Calculated properties

| Crystal | Space group | System | Theory | Remark | Formation enthalpy [eV] |
|---|---|---|---|---|---|
| La₆YS₈ | I4/mmm, no. 139 | neutral missing sulfur atom (6-fold site), 30 atoms per supercell, pure elements as reference | HSE06 hybrid DFT | doubtful: it includes the strain energy of another functional's geometry | 4.87 |